Calculated properties

1. ZrSiO4 (P4/nbm), +1.5% shear strain between [100] and [001]: GGA-PBEsol calculated E$_g$ 3.45 eV [lab value: unstrained ZrSiO4 (phase not stated): band gap 6.5 eV (approximate)]
2. InB3N4 (Pmm2): PBE+D3(BJ) lowest ω$_{opt}$(Γ) (< 0 if imaginary) -245.5 1/cm
3. Si$_3$Ge$_5$ (No. 156): GGA-PBE formation energy 0.03 eV atom⁻¹
4. Ru4Ge3Sn (R3), +0.8% biaxial strain in the (0001) plane: GGA-PBE (remark: doubtful: the gap is so narrow that the bands may be crossed or inverted) calculated E$_g$ 0.03 eV
5. AlInN$_2$ (No. 6), constrained to the ScInN$_2$ lattice: GGA-PBEsol average distance from each atom to its closest neighbor 2.045 Å, average of the 6 shortest interatomic distances from the Al site 2.246 Å
6. GeSb2S2Te2 (R3m): DFT-LDA hole conductivity effective mass (directional harmonic mean) 0.384 m_0
7. MgCd4O5 (I-4): GGA-PBE hole conductivity effective mass (directional harmonic mean) 0.271 m_0
8. PbPtAs$_2$ (No. 160), P = 4 GPa: PET-OMat-S (machine-learned potential) volume per atom 25.7 Å3/atom
9. MoS$_2$, ultrathin sheet: PBE+SOC ionisation energy 5.89 eV
10. β-Sb$_2$O$_3$, biaxially strained by -0.5% in the (010) plane: GGA-PBEsol longest center-to-vertex distance in the Sb coordination polyhedron 2.066 Å, lattice strain Δd/d$_0$ of the (010) planes 0.037 %
11. CsPbClBr$_2$ (No. 123): r2SCAN meta-GGA hole conductivity effective mass (directional harmonic mean) 0.199 m_0
12. TiWRu$_2$ (No. 123), +3% (001) biaxial strain, out-of-plane dimension fixed: PW91 density of states within about 0.2 eV of the Fermi energy 0.798 states/eV per atom, Fermi velocity averaged over the Fermi surface 3.887 10⁵ m/s
13. Pt$_2$GeSi (No. 26), constrained to the Ni$_2$GeSi lattice: GGA-PBE average distance from each atom to its closest neighbor 2.361 Å, average of the 10 shortest interatomic distances from the Pt site 2.545 Å
14. CdZnS2 (P3m1): GGA-PBE calculated E$_g$ 1.24 eV
15. Li$_2$GeWO$_6$ (No. 83): PBE+U m$_e$* 0.36 m_0
16. Ca$_2$MnVO$_6$ (No. 139): PBE+U maximum atom-resolved spin moment 3.710 μB
17. TiSiO$_4$ (No. 3): GGA-PBE calculated E$_g$ 4.04 eV
18. B$_3$NP$_2$ (No. 44), biaxially strained by +1% in the (100) plane: GLLB-SC m$_e$* 0.36 m_0
19. CdHgSeTe (No. 160): GGA-PBE formation energy -0.36 eV atom⁻¹
20. ZnVAsO$_6$ (No. 8): GGA-PBEsol m$_e$* 2.38 m_0
21. cubic K3Bi (Fm-3m), -1% uniaxial strain along [110]: GGA-PBEsol strain energy 0.205 meV atom⁻¹, σ$_{uniaxial}$ (tensile > 0) -0.158 GPa
22. ZrTiN$_2$ (No. 166): optB88-vdW volume per atom 10.9 Å3/atom
23. BaSrHfTiO$_6$ (No. 216), biaxially strained by -2.25% in the (001) plane: r2SCANh calculated smallest valence-to-conduction band gap at the same k-point 3.813 eV
24. In$_4$Se$_3$S (No. 156): r2SCAN+D3(BJ) m$_e$* 0.15 m_0